Computed values

MACE-MPA-0 (machine-learned potential) gives Au3 La3 Mg2 Sn1 [Amm2] a volume of 25.7 Å³/atom.
HSE06 hybrid DFT gives neutral nitrogen in an interstitial position in S2 Se1 Y3 [P-3m1] (24-atom simulation cell, with respect to the elemental phases) (remark: doubtful: it includes the strain energy of another functional's geometry) a formation energy of -0.81 eV.
DFT (PBEsol) gives Fe4 Mn3 [R3] a density of states within about 0.4 eV of the Fermi level of 1.363 states/eV per atom, a spin polarisation near the Fermi level of 40.33 % and a largest spin moment on one atom of 2.091 μB.
HISS gives the (001) surface of aragonite CaCO3 [Pnma] (11.9 Å film) a calculated smallest direct gap of 6.361 eV.
r2SCAN meta-GGA predicts that the (100) face of Ag1 Ba2 Sr1 [Pnma] (8.5 Å thin film) has a density of states within about 0.2 eV of the Fermi level of 1.219 states/eV per atom.
HSE06 hybrid DFT predicts that the (11-20) surface of Na2LiCoH6 [P-3m1] (10.0 Å film) has a surface energy of 0.40 J/m2.
r2SCAN meta-GGA predicts that Fe1 Ge4 Mn3 Y2 [C222] (remark: doubtful: it includes the strain energy of another functional's geometry) has an energy of mixing from YMn2Ge2 and YFe2Ge2 in the I4/mmm structure of -20.94 meV/atom.
GAM predicts that a sheet of In4Te3S (remark: doubtful) has an ionization energy of 5.58 eV.
r2SCAN meta-GGA gives Al3 Ga3 N2 P4 [Pm] a lattice constant a of 6.260 Å, a lattice constant b of 3.617 Å and a lattice constant c of 8.843 Å.
r2SCAN meta-GGA gives the (100) face of P3 Pd2 Pt2 Sr2 [I-4m2] (8.3 Å thin film) a work function of 3.88 eV.
HSE06 hybrid DFT gives the (11-20) surface of CaGeO3 [R-3] (5.2 Å film) an electron affinity of 2.44 eV.
DFT-LDA gives Al5 As6 In1 [C2] a hole mass (harmonic mean over directions) of 0.206 m_e.